HSE run on CuAu-I ordered As2GaIn finished: calculated bandgap = 0.63 eV; vs experiment: Ga0.5In0.5As (alloy): band gap = 0.8 eV (polycrystal, 100 K, direct, n = 5e16 to 2.5e18 cm-3, photoconductivity)